Simulation summary

gaseous OsO, name: osmium monoxide by ωB97M-V//ωB97X-D3(BJ) -> Os 6s character of the excess-electron orbital in the relaxed anion 79 %, Os 5d character of the excess-electron orbital in the relaxed anion 15 %, fraction of the excess-electron orbital not spanned by the occupied free-atom shells at the anion equilibrium geometry 4 %, root-mean-square radius of the excess electron's orbital at the optimized anion geometry 1.9 Å
gaseous OsF2, name: osmium difluoride by ωB97M-V//ωB97X-D3(BJ) -> Os 6s character of the excess-electron orbital in the relaxed anion 65 %, Os 5d character of the excess-electron orbital in the relaxed anion 33 %, root-mean-square radius of the excess electron's orbital at the optimized anion geometry 1.7 Å